Calculated properties

Compound  Space group  Method  Remark  Result
In2Ga3AlN6  P3m1  PET-MAD-S 1.6 (machine-learned potential)  -  stiffness matrix element C44 70.76 GPa; Hill-averaged Poisson ratio 0.285; Vickers hardness H$_V$ from an empirical formula 13.05 GPa; longitudinal wave speed c$_L$ in a polycrystal 6.886 km/s; polycrystalline transverse sound velocity 3.776 km/s; θ$_D$ from the mean sound velocity 539.3 K
ReNb₃S₈  R3m, No. 160  GFN1-xTB (tight binding)  doubtful: it relaxed to a cell whose proportions differ from the given one's by over 8%  stiffness matrix element C44 11.35 GPa; Hill-averaged Poisson ratio 0.316
trigonal BaTeWO$_6$  P3, #143  PET-OMAD-S+D3(BJ) (machine-learned potential)  -  stiffness matrix element C44 32.15 GPa; Hill-averaged Poisson ratio 0.287; longitudinal wave speed c$_L$ in a polycrystal 3.703 km/s; polycrystalline transverse sound velocity 2.026 km/s; θ$_D$ from the mean sound velocity 269.3 K
trigonal SrMgAg$_2$In$_2$  P$\bar{3}$m1, #164  PET-MAD-S 1.6 (machine-learned potential)  -  stiffness matrix element C44 12.18 GPa; Hill-averaged Poisson ratio 0.325; longitudinal wave speed c$_L$ in a polycrystal 3.380 km/s; polycrystalline transverse sound velocity 1.720 km/s; θ$_D$ from the mean sound velocity 197.3 K